[HSE12s] Ag6 As1 O8 P1 (R3, #146) (remark: doubtful: it includes the strain energy of another functional's geometry): enthalpy of mixing ΔH_mix from the R3c end members Ag3PO4 and Ag3AsO4 = 2.864 meV per atom